Simulation summary

stannite-type CZTSe, +2% isotropic strain within the (110) plane
functional: GGA-PBEsol
lowest ω_opt(Γ) (< 0 if imaginary): 59.06 cm⁻¹

chalcopyrite In0.5Ga0.5P
functional: GGA-PBEsol
volume per atom: 23 Å^3/atom

Sr2CoZnO2Se2 (P3m1)
functional: GGA-PBEsol
remark: not the ground state; doubtful: the cells may be in different spin or electronic states, so their differences needn't come from the stated change
max. atomic spin moment m_s: 2.133 Bohr magnetons

Rb2LiAlCl6 (Fm-3m)
functional: evGW0@r2SCAN
calculated E_g (direct): 7.350 eV

Pd5In7 (I4mm, #107)
functional: HSE03
density of states within about 0.4 eV of the Fermi energy: 0.320 states/eV per atom

TaNb2W3 (P4/mmm, #123)
functional: GGA-PBEsol
volume per atom: 16 Å^3/atom

MgVAsO2F8 (Cm, #8)
functional: rVV10
remark: without LO-TO splitting
ω_max(Γ): 1068 cm⁻¹

LuGa3Al2P6 (P3m1)
functional: GGA-PBEsol
calculated band gap: 1.0 eV

HfZr2VN4 (P3m1, #156)
functional: GGA-PBEsol
volume per atom: 11 Å^3/atom

tetragonal barium molybdate
functional: GGA-PBEsol
ε_∞ (isotropic average): 3.667
orientationally averaged refractive index in the long-wavelength limit: 1.915
refractive index difference n_e − n_o: -0.005

Lu4O4HF3 (Pm)
functional: GGA-PBEsol
volume per atom: 12 Å^3/atom

LuAlSi2O7 (C2, #5)
functional: GGA-PBEsol
electron effective mass m*: 0.45 m₀

MoZn3 (Pmm2), on the lattice of MoPd3
functional: PBEsol+DMFT
largest lasting magnetic moment of any d shell in the paramagnetic regime: 0.158 Bohr magnetons
largest instantaneous d-shell magnetic moment: 1.765 Bohr magnetons
mass enhancement m*/m: 1.135

MgYNS (P4/mmm)
functional: HSE
calculated band gap: 1.8 eV

NaLiTa2S4 (P-3m1, #164)
functional: LDA+SOC
reciprocal of the direction-averaged inverse hole effective mass: 0.585 m₀
polycrystalline shear modulus in the Voigt-Reuss-Hill approximation: 63.97 GPa
VRH-averaged elastic modulus E: 156.8 GPa
second-order elastic constant C11: 211.3 GPa
second-order elastic constant C12: 55.43 GPa

NbRuCo2 (P4/mmm, #123), sheared by +1.5% between the [001] and [110] axes
functional: HSE
calculated band gap: 0.0 eV

HfLuB4 (Pmmm, #47)
functional: r²SCAN
Debye temperature from elastic wave velocities: 683.3 K

HfZr3V4N4 (I4mm, #107)
functional: r²SCAN
heat of formation: -1.4 eV atom⁻¹

VGa2F4 (I4/mmm, #139)
functional: GGA-PBEsol
ρ_calc: 3.728 g/cc
avg. NN distance r_NN: 1.931 Å
a-axis length: 3.813 Å
cell length c: 16.32 Å

In2S2Se (R-3m)
functional: ωB97X
calculated E_g (direct): 5.684 eV

Ag3BiSe4 (C2/m, #12)
functional: TASK
density of states within about 0.2 eV of the Fermi energy: 0.360 states/eV per atom

BaSrI4 (R-3m)
functional: SevenNet-l3i5 (machine-learned potential)
heat of formation: -1.9 eV atom⁻¹

HfZrGe2O8 (I-4m2, #119), (100) biaxial strain, ε_∥ = +3%, ε_⊥ = 0
functional: GGA-PBEsol
remark: without LO-TO splitting
ω_max(Γ): 819 cm⁻¹

Y2Ag2SeS3 (Cm, #8)
functional: revTPSS
remark: doubtful: it includes the strain energy of another functional's geometry
enthalpy of mixing ΔH_mix from the C2/m end members YAgS2 and YAgSe2: 2.872 meV/atom